compound  symmetry  system  theory  remark  ΔE relative to the pyrite structure [meV atom⁻¹]
rhodium diselenide  No. 194  -  optB86b-vdW  doubtful: it includes the strain energy of another functional's geometry  264.4
pyrite-type ruthenium disulfide  -  P1 starting geometry  LDA  doubtful: it includes the strain energy of another functional's geometry  0.050
manganese disulfide  No. 227  -  r2SCAN  doubtful: it includes the strain energy of another functional's geometry  -236.5
RuSe2  Pnnm  -  LDA  -  27.90